Simulation summary

VNbN2 (P-6m2), +1% biaxial strain in the (11-20) plane by PET-OMat-S (machine-learned potential) => total energy per atom referenced to zero strain 3.511 meV per atom, average of the two in-plane principal stresses (tension taken as positive) 5.719 GPa
As2Ga3P (Imm2, orthorhombic), strained +3.38% in shear between [010] and [100] by PBEsol => total energy per atom referenced to zero strain 2.512 meV per atom, τ 1.099 GPa
ZnSnO3 (P2/c), -3% biaxial strain in the (001) plane, other dimensions held by MACE-MPA-0+D3(BJ) (machine-learned potential) => total energy per atom referenced to zero strain 23.03 meV per atom, average of the two in-plane principal stresses (tension taken as positive) -11.58 GPa
Ruddlesden-Popper distrontium titanate (I4/mmm, tetragonal), +1% axial strain in the [100] direction by PET-OMat-S (machine-learned potential) => total energy per atom referenced to zero strain 0.817 meV per atom, uniaxial stress (+ tensile, − compressive) 1.882 GPa
2H-molybdenum(IV) telluride, +1% axial strain in the [11-20] direction by r2SCAN+rVV10 => total energy per atom referenced to zero strain 0.852 meV per atom, uniaxial stress (+ tensile, − compressive) 1.127 GPa
CuSn4 (Ccce, orthorhombic), +1% biaxial strain parallel to (001) by LDA => total energy per atom referenced to zero strain 1.860 meV per atom, average of the two in-plane principal stresses (tension taken as positive) 1.303 GPa
Ni4O5Zn (Immm, orthorhombic), +3% biaxial strain parallel to (001) by SevenNet-0 (machine-learned potential) => total energy per atom referenced to zero strain 14.83 meV per atom, average of the two in-plane principal stresses (tension taken as positive) 8.419 GPa
C2SiTa (P63mc, hexagonal), +1.5% biaxial strain parallel to (0001) by PET-MAD-S 1.6 (machine-learned potential) => total energy per atom referenced to zero strain 6.469 meV per atom, average of the two in-plane principal stresses (tension taken as positive) 5.442 GPa
Pt2Cu3Al5 (P4/mmm), +1.5% biaxial strain in the (001) plane, other dimensions held by PET-OMat-S (machine-learned potential) => total energy per atom referenced to zero strain 5.038 meV per atom, average of the two in-plane principal stresses (tension taken as positive) 3.722 GPa
AlCo4O8Si (F-43m, cubic), +1.2% axial strain in the [111] direction by PET-OMat-S (machine-learned potential) => total energy per atom referenced to zero strain 0.930 meV per atom, uniaxial stress (+ tensile, − compressive) 2.494 GPa
ordered GaP0.4As0.6 (R3m, rhombohedral), uniaxial strain ∥ [11-20]: +2.25%, transverse dimensions constant by GFN1-xTB (tight binding) => total energy per atom referenced to zero strain 3.904 meV per atom, uniaxial stress (+ tensile, − compressive) 2.323 GPa
hexagonal-diamond Ge (P63/mmc), +2.4% biaxial strain in the (0001) plane by LDA => total energy per atom referenced to zero strain 13.37 meV per atom, average of the two in-plane principal stresses (tension taken as positive) 3.933 GPa
CoCuNi2 (P4mm, tetragonal), -2% biaxial strain parallel to (001) by MACE-MPA-0 (machine-learned potential) => total energy per atom referenced to zero strain 7.311 meV per atom, average of the two in-plane principal stresses (tension taken as positive) -5.506 GPa
4H-carborundum, -1.6% biaxial strain parallel to (11-20) by PET-OMAD-S (machine-learned potential) => total energy per atom referenced to zero strain 8.945 meV per atom, average of the two in-plane principal stresses (tension taken as positive) -8.788 GPa
In7AlP3Sb5 (P3m1), +2.4% biaxial strain in the (0001) plane, other dimensions held by PET-OMAD-S (machine-learned potential) => total energy per atom referenced to zero strain 11.21 meV per atom, average of the two in-plane principal stresses (tension taken as positive) 2.376 GPa
Cu2O (red copper oxide) (Pn-3m, cubic), +2.4% biaxial strain parallel to (001) by AM05 => total energy per atom referenced to zero strain 1.893 meV per atom, average of the two in-plane principal stresses (tension taken as positive) 1.089 GPa
CoBr2 (cobaltous bromide), free-standing 2D crystal, -1.5% in-plane biaxial strain by SevenNet-l3i5 (machine-learned potential) => total energy per atom referenced to zero strain 3.165 meV per atom, mean in-plane stress (σxx + σyy)/2 (negative in compression) -0.866 N/m
Li2TaNbO6 (R-3), -1% biaxial strain in the (0001) plane by PET-OMat-S (machine-learned potential) => total energy per atom referenced to zero strain 1.629 meV per atom, average of the two in-plane principal stresses (tension taken as positive) -2.462 GPa
GeO6Si2 (C222, orthorhombic), +1% biaxial strain parallel to (100) by PBEsol => total energy per atom referenced to zero strain 1.337 meV per atom, average of the two in-plane principal stresses (tension taken as positive) 1.663 GPa
BiNa6P (R-3m, rhombohedral), +3.6% biaxial strain parallel to (0001) by SevenNet-0 (machine-learned potential) => total energy per atom referenced to zero strain 9.283 meV per atom, average of the two in-plane principal stresses (tension taken as positive) 1.538 GPa
N8Si3Zr3 (R3, rhombohedral), +1.2% biaxial strain parallel to (0001) by PET-OMAD-S (machine-learned potential) => total energy per atom referenced to zero strain 2.508 meV per atom, average of the two in-plane principal stresses (tension taken as positive) 2.924 GPa
WS2 (tungsten(IV) sulfide) (P63/mmc, hexagonal), +4.5% axial strain in the [1-100] direction by LDA+SOC => total energy per atom referenced to zero strain 24.49 meV per atom, uniaxial stress (+ tensile, − compressive) 9.833 GPa
CoFe15 (Pm-3m, cubic), +1% axial strain in the [001] direction by MACE-MPA-0 (machine-learned potential) => total energy per atom referenced to zero strain 0.656 meV per atom, uniaxial stress (+ tensile, − compressive) 1.752 GPa
TiSiO4 (titanium orthosilicate) (Cmmm, orthorhombic), uniaxial strain ∥ [001]: +2%, transverse dimensions constant by rigid-ion Morse (force field) => total energy per atom referenced to zero strain 5.410 meV per atom, uniaxial stress (+ tensile, − compressive) 8.973 GPa
ordered In0.25Ga0.5Al0.25P (Cm, monoclinic), -1% biaxial strain parallel to (010) by PET-MAD-S 1.6 (machine-learned potential) => total energy per atom referenced to zero strain 2.228 meV per atom, average of the two in-plane principal stresses (tension taken as positive) -1.649 GPa
Sc3In2N5 (R-3m), +0.75% biaxial strain in the (0001) plane by MACE-MPA-0+D3(BJ) (machine-learned potential) => total energy per atom referenced to zero strain 1.873 meV per atom, average of the two in-plane principal stresses (tension taken as positive) 3.351 GPa
AlGa3InN8Y3 (Pm, monoclinic), uniaxial strain ∥ [001]: +3%, transverse dimensions constant by PET-OMAD-S+D3(BJ) (machine-learned potential) => total energy per atom referenced to zero strain 8.258 meV per atom, uniaxial stress (+ tensile, − compressive) 6.271 GPa
As2K2S6Sn (P-3, trigonal), uniaxial strain ∥ [11-20]: +1.5%, transverse dimensions constant by PET-OMat-S (machine-learned potential) => total energy per atom referenced to zero strain 1.235 meV per atom, uniaxial stress (+ tensile, − compressive) 0.973 GPa
Al2NbNi9 (P4/mmm, tetragonal), uniaxial strain ∥ [100]: +1.5%, transverse dimensions constant by optB88-vdW => total energy per atom referenced to zero strain 2.223 meV per atom, uniaxial stress (+ tensile, − compressive) 3.645 GPa
wurtzite cadmium(II) selenide, +0.8% biaxial strain parallel to (11-20) by PBE => total energy per atom referenced to zero strain 0.787 meV per atom, average of the two in-plane principal stresses (tension taken as positive) 0.527 GPa
AsGaInN (R3m, rhombohedral), -2% biaxial strain parallel to (0001) by MACE-MPA-0 (machine-learned potential) => total energy per atom referenced to zero strain 7.709 meV per atom, average of the two in-plane principal stresses (tension taken as positive) -3.187 GPa
ordered Mg0.25Cd0.25Zn0.5O (Pm, monoclinic), (100) plane strained biaxially by +3%, remaining dimensions unchanged by PBE => total energy per atom referenced to zero strain 16.39 meV per atom, average of the two in-plane principal stresses (tension taken as positive) 6.403 GPa